## hydroxylated α-Al2O3(0001), with 15.3 bridging OH per nm², Cl atom (in BCl; bonded to B) of the adsorbed product of the step O-H* + O-BCl2* → (O)2BCl* + HCl (earlier: BCl3 binds at O-H and loses Cl as HCl), coverage 0.73 per nm²
r2SCAN on r2SCAN+rVV10 geometries results
remark: the product may have lower forms
Bader charge of Cl (ground state): -0.75 e
Bader charge of Cl (with the core hole, counting its charge): 0.05 e
adsorbate's gain of Bader electrons with the core hole (which overstates the charge transfer): 0.21

## clean Si(100)-p(2×2) surface with asymmetric dimers, Cl atom (bonded to In) of intact adsorbed InCl3, adsorbed at an areal density of 0.85/nm²
r2SCAN on r2SCAN+rVV10 geometries results
remark: partly dissociated, with a bond stretched by over 18%; at best metastable, as a reacted form is lower; a charge-transfer final state, so the main line may lie higher
Bader charge of Cl (with the core hole, counting its charge): 0.09 e
adsorbate's gain of Bader electrons with the core hole (which overstates the charge transfer): 0.52

## clean Rh(111), Cl atom (bonded to Si, and to Rh of the surface; one of 3 alike) of intact adsorbed SiCl4, adsorbed at an areal density of 1.01/nm²
r2SCAN on r2SCAN+rVV10 geometries results
remark: at best metastable, as a reacted form is lower
Bader charge of Cl (ground state): -0.72 e
Bader charge of Cl (with the core hole, counting its charge): -0.11 e
adsorbate's gain of Bader electrons with the core hole (which overstates the charge transfer): 0.50

## amorphous HfO2 with a surface OH density of 6.7 nm⁻², Cl atom (bonded to Mo) of intact adsorbed MoO2Cl2, adsorbed at an areal density of 0.84/nm²
r2SCAN on r2SCAN+rVV10 geometries results
remark: one small patch, and a learned potential made the glass
Bader charge of Cl (ground state): -0.50 e
Bader charge of Cl (with the core hole, counting its charge): 0.11 e
adsorbate's gain of Bader electrons with the core hole (which overstates the charge transfer): 0.25

## clean Cu(111), Cl atom (in C3H7Cl2Si; bonded to Si, and to Cu of the surface) of reacted Si(nPr)Cl3 (split into C3H7Cl2Si (on Cu) and Cl (on Cu)), adsorbed at an areal density of 1.14/nm²
r2SCAN on r2SCAN+rVV10 geometries results
remark: other products may be lower
Bader charge of Cl (ground state): -0.74 e
Bader charge of Cl (with the core hole, counting its charge): -0.08 e
adsorbate's gain of Bader electrons with the core hole (which overstates the charge transfer): 0.60

## fluorinated wurtzite ZnO(10-10), with 11.9 F per nm², Cl atom (in Cl3Hf; bonded to Hf) of reacted HfCl4 (split into Cl3Hf (on F, O and Zn) and Cl (on Zn)), coverage 0.75 per nm²
r2SCAN on r2SCAN+rVV10 geometries results
remark: the surface is metastable, as it has a lower form; other products may be lower
Bader charge of Cl (ground state): -0.60 e
Bader charge of Cl (with the core hole, counting its charge): 0.11 e
adsorbate's gain of Bader electrons with the core hole (which overstates the charge transfer): 0.27

## bare β-Si3N4(0001), Cl atom (bonded to Si of the surface) of reacted AlMe2Cl (split into Al (on N), 2 × CH3 (on Si) and Cl (on Si)), coverage 0.67 per nm²
r2SCAN on r2SCAN+rVV10 geometries results
remark: the surface is metastable, as it has a lower form; other products may be lower
Bader charge of Cl (ground state): -0.76 e
Bader charge of Cl (with the core hole, counting its charge): 0.00 e
adsorbate's gain of Bader electrons with the core hole (which overstates the charge transfer): 0.23

## 0.25 ML O(fcc)/Ir(111)-(2×2), Cl atom (bonded to Zr, and to Ir of the surface; one of 2 alike) of intact adsorbed ZrCl4, adsorbed at an areal density of 0.98/nm²
r2SCAN on r2SCAN+rVV10 geometries results
Bader charge of Cl (ground state): -0.51 e
Bader charge of Cl (with the core hole, counting its charge): 0.01 e
adsorbate's gain of Bader electrons with the core hole (which overstates the charge transfer): 0.54